Hg6Cs2S7 (#102) was studied in GGA-PBE, where its E_form equals -0.42 eV per atom.
YNi2B2C (I4/mmm) was studied in revPBE+D3, where its E_form equals -0.54 eV per atom.
wittichenite (Cu3BiS3) was studied in r²SCAN, where its E_form equals -0.29 eV per atom. Experiment gives it a formation enthalpy of -209.9 kJ/mol (298 K, EMF).
pyrite-type manganese diselenide was studied in HSE, where its E_form equals -0.71 eV per atom. Measurements on it find a formation enthalpy of -40 kcal/mol.